[SevenNet-l3i5+D3(BJ) (machine-learned potential)] LiGaSe2 (I-42d): elastic constant C44 = 23.02 GPa, highest zone-centre vibration of the computed cell = 354.1 cm⁻¹, Poisson's ratio (Hill average) = 0.326, longitudinal speed of sound in a polycrystal = 3.712 km/s, transverse speed of sound in a polycrystal = 1.888 km/s, elastic Debye temperature = 222.3 K
[GGA-PBEsol] hexagonal RuPd5 (P-62m): elastic constant C44 = 42.48 GPa, Poisson's ratio (Hill average) = 0.372, longitudinal speed of sound in a polycrystal = 5.037 km/s, transverse speed of sound in a polycrystal = 2.272 km/s, elastic Debye temperature = 313.8 K
[GGA-PBEsol] cubic ScAgCuZn (F-43m): elastic constant C44 = 39.37 GPa, Drude plasma energy (mean over directions) = 5.487 eV, resistivity times mean free path, ρλ (mean over directions) = 9.388 10⁻¹⁶ Ω m², Poisson's ratio (Hill average) = 0.396, longitudinal speed of sound in a polycrystal = 4.320 km/s, transverse speed of sound in a polycrystal = 1.794 km/s
[PET-OMat-S (machine-learned potential)] tetragonal NaK2AgO2 (I4/mmm): elastic constant C44 = 5.34 GPa, Poisson's ratio (Hill average) = 0.320, longitudinal speed of sound in a polycrystal = 3.893 km/s, transverse speed of sound in a polycrystal = 2.004 km/s, elastic Debye temperature = 237.8 K
[SevenNet-0 (machine-learned potential)] HfPtAu2 (P4/mmm): elastic constant C44 = 19.09 GPa, Poisson's ratio (Hill average) = 0.424, longitudinal speed of sound in a polycrystal = 3.557 km/s, transverse speed of sound in a polycrystal = 1.293 km/s, elastic Debye temperature = 168.2 K
[PET-OMAD-S+D3(BJ) (machine-learned potential)] rhombohedral Bi3SbSe6 (R3m): elastic constant C44 = 39.88 GPa, Poisson's ratio (Hill average) = 0.287
[GGA-PBEsol] trigonal MgHg2Te3 (P3m1): elastic constant C44 = 10.80 GPa, Poisson's ratio (Hill average) = 0.355, longitudinal speed of sound in a polycrystal = 2.937 km/s, transverse speed of sound in a polycrystal = 1.392 km/s, elastic Debye temperature = 143.7 K
[SevenNet-0 (machine-learned potential)] SrCaS2O8 (R-3): elastic constant C44 = 31.71 GPa, Poisson's ratio (Hill average) = 0.308, longitudinal speed of sound in a polycrystal = 5.008 km/s, transverse speed of sound in a polycrystal = 2.640 km/s, elastic Debye temperature = 370.1 K
[PET-OMAD-S+D3(BJ) (machine-learned potential)] SrHN (I4mm): elastic constant C44 = 10.81 GPa, Poisson's ratio (Hill average) = 0.301
[GGA-PBEsol] cubic NiSn2 (Fm-3m): elastic constant C44 = 28.33 GPa, Drude plasma energy (mean over directions) = 6.311 eV, resistivity times mean free path, ρλ (mean over directions) = 11.32 10⁻¹⁶ Ω m², Poisson's ratio (Hill average) = 0.336, longitudinal speed of sound in a polycrystal = 4.149 km/s, transverse speed of sound in a polycrystal = 2.060 km/s
[PET-OMAD-S (machine-learned potential)] SrMg2InGe (I4mm): elastic constant C44 = 32.93 GPa, Poisson's ratio (Hill average) = 0.232, longitudinal speed of sound in a polycrystal = 4.234 km/s, transverse speed of sound in a polycrystal = 2.501 km/s, elastic Debye temperature = 282.4 K
[r²SCAN] cubic MgGd3O (Pm-3m) (remark: not the ground state): elastic constant C44 = 39.05 GPa, largest spin moment on one atom = 7.146 μB, Poisson's ratio (Hill average) = 0.284, longitudinal speed of sound in a polycrystal = 3.889 km/s, transverse speed of sound in a polycrystal = 2.135 km/s, elastic Debye temperature = 247.6 K